* C14H15AlBCl4NO2 (P-1): r²SCAN + spin-orbit coupling r2SCAN gap with the coupling 3.27 eV
* CaNiP2O7 (P21/c): r²SCAN+U log moment slope with log volume -0.01, hydrostatic bulk modulus 112 GPa